Simulation summary

Q: What does r2SCAN+rVV10 give for ZrMoSnSe6 in P3m1?
A: The formation energy is -0.76 eV per atom.

Task: estimate the hybrid DFT (HSE06) result for Hf3Zr2VN6 in P3m1 (+2% biaxial strain in the (0001) plane).
Answer: volume per atom 11.5 A^3/atom

Task: estimate the DFT-PBEsol result for LiTaRhTl in F-43m, cubic.
Answer: bulk modulus B<sub>0</sub> 158 GPa

Q: What does PET-MAD-S 1.6 (machine-learned potential) give for SrCa<sub>2</sub>WN<sub>4</sub> in Pmn2<sub>1</sub>, orthorhombic?
A: The G<sub>H</sub> is 28.58 GPa, the VRH-averaged elastic modulus E is 77.09 GPa, the polycrystalline Poisson's ratio ν (Hill average) is 0.349, the polycrystalline longitudinal sound velocity is 5.048 km/s, the aggregate shear-wave velocity V<sub>S</sub> is 2.433 km/s and the Θ<sub>D</sub> (elastic) is 313.4 K.